DFT results

Task: estimate the r²SCAN+U result for Ba4Bi3NiO12 (Im-3m) (remark: metallic, and in good metals electrons carry most of the heat).
Answer: B/G 1.65, longitudinal speed of sound 5.33 km s⁻¹, shear wave velocity 3.08 km s⁻¹, mean sound velocity vm 3.42 km s⁻¹, θD 411 K and theoretical minimum κL 1.0 W/(m·K)

Task: estimate the r²SCAN+rVV10 shifted to the HSE06 gap result for C5H4MnN2O5 (P21).
Answer: nb(589 nm) 1.59, refractive index at 589 nm in a direction 46° from the a axis 1.80 and index of refraction at 589 nm for light polarized 19° from the c-axis 1.90

Q: What does r²SCAN+SOC give for Ba2LaAg5Se6 (C2/m)?
A: The magnitude of the valence-band spin splitting is 0.00 meV, the α (VB spin splitting) is 0.00 eV Å, the conduction-band spin splitting is 0.00 meV and the spin-splitting coefficient α for conduction electrons is 0.00 eV Å.

Task: estimate the r2SCAN result for Ta4In (C2/m).
Answer: elastic modulus c44 59.7 GPa, elastic modulus c55 47.9 GPa, elastic modulus c66 73.4 GPa, elastic modulus c15 -32.6 GPa, elastic modulus c25 34.4 GPa and elastic modulus c35 -1.9 GPa

Q: What does r²SCAN+rVV10 give for Hg2PuCl8 (P-1)?
A: The spin splitting between the valence band edges is 0.14 eV and the energy separation between the spin-up and spin-down conduction band minima is 1.09 eV.

Q: What does r2SCAN give for Pd2AuAl2 (P4/mbm)?
A: The bulk resistivity times mean free path along the axis where the product is largest is 17.6 ×10⁻¹⁶ Ω m².

Task: estimate the r²SCAN+rVV10 result for Sr2ScHfAs4 (P2/m).
Answer: R(450 nm) 31 %, R(550 nm) 37 %, R(633 nm) 36 % and R(650 nm) 36 %

Task: estimate the HSE06 result for Ag2MnV2Se6 (C2/m).
Answer: theoretical spin-resolved band gap (one channel) 1.81 eV